## interstitial H near the interface of SiO2 on GaN(1-100), 3.5 Å into the amorphous SiO2 from interface 2, bonded to 1 O at charge +1, bonded to 1 Si at charge -1
HSE06 results
remark: one site in one model; a metastable level; this method missed its lab check; includes rebonding
mass-weighted displacement ΔQ between the charge states (0/-1): 8.6 amu^½ Å

## HI adsorbed on Ir(111) precovered with 1.9 (MeCp) per nm², 1.61 nm² cell
rev-vdW-DF2 results
remark: this method missed its lab check on clean surfaces
adsorption energy (negative if bound): -0.48 eV

## gadolinium-doped ZrO<sub>2</sub>, monoclinic P21/c polymorph, 12.5% cation-site substitution, 3.12% of O sites vacant as compensation, epitaxial constraint: polar phase (001), biaxial strain 0%, orientation of lowest energy for this phase, 1 SQS, Zr<sub>28</sub>Gd<sub>4</sub>O<sub>62</sub>
PBEsol results
remark: not checked against measurements; a more distorted form of the stress-free polar phase is lower
energy relative to the polar Pca21 film: -32.3 meV per formula unit

## the reaction HCHO* → HCO* + H* on Al/Cu-terminated θ-CuAl2(101)
rev-vdW-DF2 results
remark: this method missed its lab check
activation barrier from the adsorbed reactant: 1.06 eV
energy of the transition state relative to the gas-phase reactant: -0.54 eV

## tungsten (#229), ordered substitutional alloy with Y occupying 1/16 of the W sites, uncharged W<sub>15</sub>Y ordered cell, symmetry Pm-3m, pulled along [100] under uniaxial stress
r2SCAN results
strain energy (at 15% tensile strain): 277.7 meV/atom
strain energy (at 17.5% tensile strain): 341.8 meV/atom

## the reaction Rh(MeCp)(chd)* + O* → Rh(cyclo[CH2CHCHCHCHCH])(MeCp)* + OH* on Rh(211) precovered with 7.9 O per nm², 1.78 nm² cell, chd: 1,3-cyclohexadiene
r2SCAN+rVV10//rev-vdW-DF2 results
remark: the same calculation in rev-vdW-DF2 missed its lab check on clean surfaces' barriers; the layer rearranges into a higher form than its reference, and a lower one may exist; the slab's lower magnetic state isn't used; it binds differently on the clean surface; the clean surface's cell may differ in width
energy of the transition state less that on the clean surface, both relative to the gas: 2.46 eV

## wurtzite beryllium oxide (#186), lead-for-beryllium substitution
DD-RSH-CAM results
zero phonon line (electron capture at charge +1): 6.52 eV
relaxation energy (electron capture at charge +1): 1.24 eV
mean phonon energy (electron capture at charge +1): 102 meV
lower bound on the Huang Rhys factor (electron capture at charge +1): 12.2
classical barrier to nonradiative capture (electron capture at charge +1): 5.60 eV
emission peak if radiative (electron capture at charge +1): 5.28 eV

## Ge–N bond-breaking reaction of GeF<sub>3</sub>-NH<sub>2</sub> (a cluster representing an oxidized germanium nitride surface) with F⁻ in water, 3 extra explicit H2O, [etchant] = 1 M, associative pathway
LC-ωPBE-D3(BJ)/SMD//B3LYP-D4 results
remark: this method missed its lab check
Gibbs energy of the fourth transition state relative to the separated reactants (Ge-F forms, 25 °C): -26.0 kJ/mol
Gibbs energy of the fourth intermediate relative to the separated reactants (adduct, 25 °C): -98.4 kJ/mol
Gibbs energy of the fifth transition state relative to the separated reactants (Ge-N breaks, 25 °C): -23.0 kJ/mol
Gibbs energy of the product complex relative to the separated reactants (25 °C): -85.4 kJ/mol

## α-quartz SiO2 (P3221), Hf on Si's site next to N on O's site, charge +2, spin 1/2, about C1 symmetry, nucleus: Si with 3 O at 1.58 to 1.70 Å and 1 N at 1.80 Å, 1.8 Å from the atom with the most spin
DD-PBE0 on HSE06 geometries results
remark: the isotropic part lacks core polarization
isotropic ²⁹Si hyperfine coupling a: 19.7 MHz
axial ²⁹Si hyperfine coupling b (A∥ = a + 2b): -1.58 MHz

## InGaZnO<sub>4</sub> in the amorphous state, O atom (bonded to 2 In and 2 Zn; 2.70 Å from the defect) at interstitial H (charge -1; as H on metal; nearest metals In at 1.8 Å, In at 2.2 Å, Zn at 2.4 Å, Ga at 3.1 Å and Ga at 3.3 Å)
r2SCAN results
remark: such values missed their lab check; a learned potential made the glass; usually not the lowest form at this charge; includes a lasting rearrangement of the glass
quadrupole coupling C_Q of ¹⁷O: 1.56 MHz
field-gradient asymmetry η: 0.44

## Al<sub>2</sub>O<sub>3</sub> film on the GaN(0001) substrate, O atom (bonded to 3 Al at 1.75 to 1.92 Å; 2.6 Å from the defect's centre; 2.8 Å into the amorphous Al2O3 from the interface at the Ga face (0001) of GaN) at an O vacancy with added 2 F (charge 0; 0.7 Å into the amorphous Al2O3 from the interface at the Ga face (0001) of GaN) in a stack
r2SCAN ΔSCF on HSE06 geometries results
remark: atoms' shifts narrowly missed their lab check; one small model of the interface; the glass has partly ordered
core-level O 1s binding-energy shift (relative to the same atom without the defect): -0.44 eV

## bare β-Ga2O3(010), Cl atom (bonded to Ga of the surface) of reacted SiH2Cl2 (split into SiH2 (on O) and 2 × Cl (on Ga)), coverage 0.73 per nm²
HSE06 ΔSCF on r2SCAN+rVV10 geometries results
remark: not checked against measurements; the surface is metastable, as it has a lower form; other products may be lower
core-level Cl 2p3/2 binding-energy shift (relative to Cl bonded to Si in gaseous SiH2Cl2): -1.97 eV